First-principles data

When Nb on Ga's site in wurtzite GaN (P63mc) (charge +1, 1 unpaired electron) is calculated with r2SCAN meta-GGA, the Nb self-force constant along the softest principal axis is 16.4 eV/Å², the intermediate principal on-site spring constant k_mid of niobium is 17.8 eV/Å² and the Nb self-force constant along the stiffest principal axis is 32.1 eV/Å².